Computed values

| compound | space group | experimental value | theory | remark | result |
|---|---|---|---|---|---|
| CuCdGe2As4 | I-4 | - | r²SCAN | - | mass density 5.545 g/cc; ⟨dNN⟩ 2.424 Å; cell parameter a 5.763 Å; lattice parameter c 11.20 Å; average Cu-site bond length (4 nearest neighbors) 2.372 Å |
| F8 O2 Pb1 Ta2 | P-1 | - | rev-vdW-DF2 | - | mass density 5.912 g/cc; ⟨dNN⟩ 1.933 Å; cell parameter a 6.033 Å; b 6.045 Å; lattice parameter c 6.486 Å; average distance from the Ta site to its first coordination shell 1.764 Å |
| TiZnCu | P6/mmm | - | r²SCAN | - | mass density 7.063 g/cc; ⟨dNN⟩ 2.481 Å; cell parameter a 4.261 Å; lattice parameter c 10.58 Å; average Zn-site bond length (11 nearest neighbors) 2.716 Å |
| Ge1 Ir8 | I4/mmm | - | r²SCAN | - | mass density 20.67 g/cc; ⟨dNN⟩ 2.684 Å; cell parameter a 8.156 Å; lattice parameter c 3.889 Å; average Ir-site bond length (12 nearest neighbors) 2.728 Å |
| Al2Sc3Ga2N7 | I4mm | - | r²SCAN | - | mass density 5.005 g/cc; ⟨dNN⟩ 2.065 Å; cell parameter a 3.077 Å; lattice parameter c 29.87 Å; average distance from the Al site to its first coordination shell 2.099 Å |
| Ag2V2TiSe6 | P-31m | - | GGA-PBEsol | - | mass density 6.388 g/cc; ⟨dNN⟩ 2.573 Å; cell parameter a 6.148 Å; lattice parameter c 6.665 Å; average V-site bond length (6 nearest neighbors) 2.546 Å |
| Co2 Ge2 U1 | P4/mmm | - | GGA-PBEsol | doubtful | mass density 11.00 g/cc; cell parameter a 3.990 Å; lattice parameter c 9.506 Å |
| Mn3 Pd1 | Imm2 | - | GGA-PBEsol | - | mass density 9.909 g/cc; ⟨dNN⟩ 2.444 Å; cell parameter a 2.540 Å; b 8.099 Å; lattice parameter c 4.419 Å; average Mn-site bond length (12 nearest neighbors) 2.522 Å |
| In1 Mg1 O6 Sc1 Si1 | R3 | - | HSE | - | mass density 5.018 g/cc; ⟨dNN⟩ 1.881 Å; cell parameter a 5.109 Å; lattice parameter c 13.53 Å; average Sc-site bond length (6 nearest neighbors) 2.116 Å |
| LuAlCl6 | C2 | - | HSE06+D3 | - | mass density 3.239 g/cc; ⟨dNN⟩ 2.364 Å; cell parameter a 6.372 Å; b 11.04 Å; lattice parameter c 6.411 Å; β (conventional cell) 109.4 ° |
| Li6Pb4TaNbN8 | C2 | - | GGA-PBEsol | - | mass density 7.220 g/cc; ⟨dNN⟩ 2.068 Å; cell parameter a 10.49 Å; b 5.541 Å; lattice parameter c 11.17 Å; β (conventional cell) 117.1 ° |
| CaCu5-type LaNi5 | - | density 8.3 g/cm³, a = 5.013, c = 3.984 Å | GGA-PBEsol | - | mass density 8.751 g/cc; ⟨dNN⟩ 2.490 Å; cell parameter a 4.915 Å; lattice parameter c 3.922 Å; average La-site bond length (18 nearest neighbors) 3.042 Å |